Simulation summary

Crystal	Case	Theory	Remark	net Rh gain per ALD cycle at a substrate temperature of 400 °C [atoms/nm²]
ABC-type thermal Rh ALD on Rh(111) (A = Rh(hfac)(CO)$_{2}$, B = CH$_{3}$CH$_{2}$I, C = H$_{2}$)	doses: 10 Pa for 2 s then 100 Pa for 10 s then 100 Pa for 10 s, with 5 s purges, hfac: hexafluoroacetylacetonate	a mean-field microkinetic model on RPBE//rev-vdW-DF2 (worse than guessing on published processes)	this model missed its lab check; the model has no sink for the precursor's carbon, so any that stays limits growth; self-limited growth	0.21